When Co<sub>3</sub>NiSe<sub>8</sub> [C2/m, #12] is calculated with r2SCAN+rVV10, the interband ε2 (0.5 eV) is 29, the interband ε2 (0.75 eV) is 29, the interband ε2 (1 eV) is 28, the interband ε2 (1.25 eV) is 24, the interband ε2 (1.5 eV) is 21 and the interband ε2 (2 eV) is 17.

When FeSO<sub>3</sub> [Pnma, #62] is calculated with HSE06, the calculated band gap is 4.0 eV.

When Cr<sub>2</sub>LaC<sub>2</sub> [Fddd, #70] is calculated with r2SCAN, the resistivity times mean free path along worst axis is 41.6 ×10⁻¹⁶ Ω m².

We ran r2SCAN+rVV10 on TlHgICl2 [P21/m] and found that its band centre from the valence band top (filled shells, I 5p) is -1.01 eV, its electrons per atom (filled shells, Cl 3p) is 5.5 and its band centre from the valence band top (filled shells, Cl 3p) is -1.73 eV.

When FeCo<sub>3</sub>O<sub>8</sub> [Cc, #9] is calculated with r2SCAN+U, the elastic constant (C46) is 1.8 GPa.

When Mg5Au4 [P63/mcm] is calculated with r2SCAN, the permittivity at 633 nm (ε1) is -24 and the permittivity at 633 nm (ε2) is 13.

When Al<sub>2</sub>InAu<sub>4</sub>La [R-3m, #166] is calculated with r2SCAN, the states at the Fermi level is 0.31 per eV per atom.

When SnGeTe<sub>2</sub> [Pm, #6] is calculated with GW (G₀W₀@HSE06), the calculated least direct gap is 0.33 eV, the quasiparticle weight at valence top is 0.77 and the quasiparticle weight at conduction bottom is 0.77.

We ran r2SCAN+rVV10 on NaFr<sub>2</sub>I [P4/mmm, #123] and found that its resistivity times mean free path along worst axis is 113 ×10⁻¹⁶ Ω m².

When Mg8AgIn2 [P4/mmm] is calculated with r2SCAN, the states at the Fermi level is 0.33 per eV per atom.

When Sn<sub>2</sub>ZnLa<sub>6</sub> [P-62m, #189] is calculated with r2SCAN, the mean Bader charge (La) is 0.91 e, the mean Bader charge (Zn) is -1.56 e and the mean Bader charge (Sn) is -1.94 e.

When Cu<sub>2</sub>SbSe<sub>4</sub> [P-42m, #111] is calculated with r2SCAN, the nearest neighbours (Cu–Se) is 2.39 Å and the nearest neighbours (Sb–Se) is 2.55 Å.